| crystal | functional | result |
|---|---|---|
| adsorbed oxygen on a single-layer Ti skin on V(110) (slab strained by +4%) | BEEF-vdW (VASP, free layers: 2, k points: 12, layers: 4) | O adsorption energy at 1/4 ML -5.47 eV; change in work function at 1/4 ML -0.11 eV |
| oxygen on the (0001) face of ruthenium subjected to +2% strain | r²SCAN (our DFT code, four layers) | O adsorption energy at 1/4 ML -3.18 eV; change in work function at 1/4 ML 0.19 eV |
| oxygen on the (111) face of aluminum | RPA (VASP) | O adsorption energy at 1/4 ML -4.39 eV; O adsorption energy from 1/4 to 1/2 ML -4.90 eV |
| adsorbed oxygen on a single-layer Ni skin on Ag(111) (slab strained by -4%) | PET-MAD (a learned potential) | O adsorption energy at 1/4 ML -4.59 eV; O adsorption energy from 1/4 to 1/2 ML -3.87 eV; O adsorption energy from 1/2 to 1 ML -2.38 eV; upright O vibration at 1/4 ML 353 cm⁻¹ |
| oxygen on the (110) face of niobium | HSE06 (VASP) | O adsorption energy at 1/4 ML -5.09 eV; change in work function at 1/4 ML -0.22 eV |
| chemisorbed O on 1 ML of Al on Pt-covered Ru(0001) strained by -0.5% | HSE06 (VASP, free layers: 2, layers: 5) | O adsorption energy at 1/4 ML -4.57 eV; O adsorption energy from 1/4 to 1/2 ML -4.71 eV; O adsorption energy from 1/2 to 1 ML -5.06 eV; change in work function at 1/4 ML 0.26 eV |
| O* on the V monolayer of V/Rh/Ti(0001) with +1% applied strain | PET-MAD (a learned potential) | O adsorption energy at 1/4 ML -6.67 eV; O adsorption energy from 1/4 to 1/2 ML -6.46 eV; O adsorption energy from 1/2 to 1 ML -5.63 eV; upright O vibration at 1/4 ML 404 cm⁻¹ |
| adsorbed oxygen on a single-layer Ti skin on Ir(111) (slab strained by +8%) | r²SCAN (our DFT code, free layers: 2, layers: 4) | O adsorption energy at 1/4 ML -7.16 eV; upright O vibration at 1/4 ML 463 cm⁻¹ |